DFT results

We ran B2GP-PLYP-D3(BJ)//ωB97X-D3(BJ) on electron-impact cracking of SnH(CF3) gas to Sn(CF3)⁺ + H + 2e⁻ (remark: not checked against measurements) and found that its Eth (thermochemical, 0 K) is 10.19 eV.

When an In atom (bonded to 6 O; 3.05 Å from the defect) at interstitial H (charge -1; as a hydroxyl; nearest metals Ga at 2.4 Å, Ga at 2.5 Å, Ga at 2.5 Å, Ga at 2.8 Å and In at 2.9 Å) in a-In-Ga-O (cation ratio In:Ga = 1:1) is calculated with LAK on r²SCAN geometries (remark: such values missed their lab check, which had only other elements; a learned potential made the glass; it may ionize in a larger cell; metals trap two of the electrons, and in HSE06 such forms are almost never as stable as charge +1; includes a lasting rearrangement of the glass), the indium-115 quadrupolar coupling C_Q is -249 MHz.

When the surface reaction CH3CC* + O* ⟶ CH2CC* + OH* on the Ni(111) slab is calculated with optB88-vdW//rev-vdW-DF2 (remark: the same calculation in rev-vdW-DF2 missed its lab check), the ΔE‡ from the separately adsorbed reactants is 1.24 eV.

We ran LAK on r²SCAN geometries on an O atom (bonded to 1 In and 2 Ga at 1.79 to 2.11 Å) in a-In–Ga–Zn–O with cation ratio In:Ga:Zn = 2:3:1 (defect-free, quenched sample 2) (remark: such values missed their lab check; a learned potential made the glass; the sign means little, as η is near 1) and found that its nuclear quadrupole coupling constant C_Q of ¹⁷O is -4.33 MHz.

When the reaction [C4H6O2]H* + RuO4 → [C4H6O2]ORuO2(OH)* at a full inhibitor layer of butanoic acid (bound by nPrCOOH + NH2* → C4H7O2* + NH3; 4.3 per nm²) on a-Si3N4 with 4.3 NH2/nm² and 4.3 NH/nm² (1.16 nm² cell, gas at 10 Pa) is calculated with transition-state theory on optB88-vdW//r²SCAN+rVV10 (remark: not checked against measurements; its edge-sharing tetrahedra may be unusually reactive; one patch of a glass that a learned potential made; the slab has a lower form; with estimated vibrations), the Arrhenius activation energy of the reaction from the adsorbed state at 250 °C is 1.09 eV, the log k (base 10, k in s⁻¹) for the surface reaction from the adsorbed state at 250 °C is 1.9, the log10 of the reverse rate constant in s⁻¹ at 250 °C is -2.9 and the log10 of the probability of reaction per gas-surface collision at 250 °C is -8.4.

We ran r²SCAN+rVV10 on the etch step (*O)SiF3 + HCl(g) → *OH + SiClF3(g) (HCl breaking the last Si-O back bond; once the site has reacted with 1 HF) on a-SiO2 surface at a coverage of 4.1 F nm⁻² (at the Si that starts bonded to F at 1.56, F at 1.57, F at 1.57 and O at 1.61 Å, whose 1.61 Å bond breaks, 1.45 nm² cell) (remark: one edge is a state of the slab's back; one patch of a glass that a learned potential made; one site of one small amorphous model; the surface is metastable, as it has a lower form) and found that its calculated energy gap Eg of the thin slab with its surface states prior to the reaction is 6.46 eV, its calculated HOMO–LUMO gap of the thin slab at the transition state, including surface states is 5.69 eV and its calculated electronic band gap of the thin slab model at the end of the step, including surface states, with any evolved gas removed is 6.42 eV.

We ran r²SCAN-D4/SMD//B3LYP-D4 on the aqueous cleavage of the In-As bond of InCl2(H2O)-AsH2 (a cluster model of InAs) by water (3 further explicit waters, in pure water, hydrolysis) (remark: this method missed its lab check; the change with temperature is unreliable; the metal has fewer neighbors than in many solids, so may react far more easily than its film; the metal may hold too few waters; ωB97M-V's barriers on metals are below measured ones) and found that its log10 of the per-bond transition state theory rate in s⁻¹ at 80 °C in pure H2O is 0.6 and its log10 of the per-bond transition state theory rate in s⁻¹ at 160 °C in pure H2O is 1.2.

When Cp adsorbed on Al/Ni-terminated NiAl(110) is calculated with rev-vdW-DF2, the shortest adsorbate-to-substrate C–Ni bond distance is 2.16 Å, the shortest adsorbate-to-substrate C–Al bond distance is 2.15 Å and the max. C-C bond length (adsorbate) is 1.48 Å.